First-principles data

SrCa$_{2}$Ni (space group #63) | r2SCAN+rVV10 | average Sr Bader charge: 0.98 e | average Ca Bader charge: 0.80 e | average Ni Bader charge: -2.58 e
La2Cu3In (space group Fmmm) | r2SCAN meta-GGA | average La Bader charge: 1.45 e | average Cu Bader charge: -0.70 e | average In Bader charge: -0.81 e
Tl$_{2}$Ag$_{5}$F$_{12}$ (space group #2) | r2SCAN meta-GGA | average Tl Bader charge: 1.94 e | average Ag Bader charge: 0.88 e | average F Bader charge: -0.69 e
face-centered cubic tin | r2SCAN meta-GGA | average Sn Bader charge: 0.00 e
CaInSb (space group I4/mmm) | r2SCAN+rVV10 | average Ca Bader charge: 1.39 e | average In Bader charge: 0.01 e | average Sb Bader charge: -1.40 e
MnRh$_{2}$Zn (space group #123) | r2SCAN meta-GGA | average Mn Bader charge: 0.85 e | average Rh Bader charge: -0.64 e | average Zn Bader charge: 0.42 e
PuMgBe2H8 (space group P-3) | r2SCAN meta-GGA | average Pu Bader charge: 1.53 e | average Mg Bader charge: 1.69 e | average Be Bader charge: 1.62 e | average H Bader charge: -0.81 e
Na$_{4}$Y$_{3}$InSe$_{8}$ (space group #166) | r2SCAN+rVV10 | average Na Bader charge: 0.86 e | average Y Bader charge: 1.97 e | average In Bader charge: 1.28 e | average Se Bader charge: -1.33 e
Ca$_{2}$AlRuO$_{6}$ (space group #12) | r2SCAN meta-GGA | average Ca Bader charge: 1.61 e | average Al Bader charge: 2.60 e | average Ru Bader charge: 2.13 e | average O Bader charge: -1.32 e
ordered LaTe$_{0.75}$S$_{0.25}$ (space group #166) | r2SCAN+rVV10 | average La Bader charge: 1.49 e | average Te Bader charge: -1.45 e | average S Bader charge: -1.62 e
Na$_{2}$RhCuH$_{6}$ (space group #164) | r2SCAN meta-GGA | average Na Bader charge: 0.86 e | average Rh Bader charge: 0.01 e | average Cu Bader charge: 0.37 e | average H Bader charge: -0.35 e
Ca3NpPu2N6 (space group C2/m) | r2SCAN meta-GGA | average Ca Bader charge: 1.45 e | average Np Bader charge: 2.12 e | average Pu Bader charge: 1.92 e | average N Bader charge: -1.72 e
MgRuSi4 (space group I4/mcm) | r2SCAN meta-GGA | average Mg Bader charge: 1.62 e | average Ru Bader charge: -1.31 e | average Si Bader charge: -0.08 e
RuSb (space group #62) | r2SCAN meta-GGA | average Ru Bader charge: -0.36 e | average Sb Bader charge: 0.36 e
Y$_{2}$HfRh$_{5}$Ga$_{2}$ (space group #127) | r2SCAN meta-GGA | average Y Bader charge: 1.74 e | average Hf Bader charge: 1.67 e | average Rh Bader charge: -1.12 e | average Ga Bader charge: 0.23 e
SrCoZn3 (space group Pm-3m) | r2SCAN meta-GGA | average Sr Bader charge: 1.39 e | average Co Bader charge: -0.60 e | average Zn Bader charge: -0.26 e
IrIn$_{2}$ (space group #70) | r2SCAN meta-GGA | average Ir Bader charge: -1.08 e | average In Bader charge: 0.54 e
Pd$_{3}$Ag$_{5}$Au$_{2}$ (space group #2) | r2SCAN meta-GGA | average Pd Bader charge: -0.10 e | average Ag Bader charge: 0.15 e | average Au Bader charge: -0.23 e
WCr$_{2}$Ga (space group #123) | r2SCAN meta-GGA | average W Bader charge: -0.31 e | average Cr Bader charge: 0.35 e | average Ga Bader charge: -0.39 e
Cs2EuNb6Br18 (space group R-3) | r2SCAN+rVV10 | average Cs Bader charge: 0.86 e | average Eu Bader charge: 1.62 e | average Nb Bader charge: 1.23 e | average Br Bader charge: -0.59 e
BaNi$_{2}$Sn$_{2}$ (space group #129) | r2SCAN meta-GGA | average Ba Bader charge: 1.23 e | average Ni Bader charge: -0.48 e | average Sn Bader charge: -0.13 e
Cs$_{2}$MgGeO$_{4}$ (space group #7) | r2SCAN meta-GGA | average Cs Bader charge: 0.84 e | average Mg Bader charge: 1.75 e | average Ge Bader charge: 2.44 e | average O Bader charge: -1.47 e
Ag$_{3}$NiF$_{7}$ (space group #12) | r2SCAN+U | average Ag Bader charge: 1.10 e | average Ni Bader charge: 1.53 e | average F Bader charge: -0.69 e
Ca2MgCu4Ga3 (space group P-4m2) | r2SCAN meta-GGA | average Ca Bader charge: 1.40 e | average Mg Bader charge: 1.45 e | average Cu Bader charge: -0.77 e | average Ga Bader charge: -0.39 e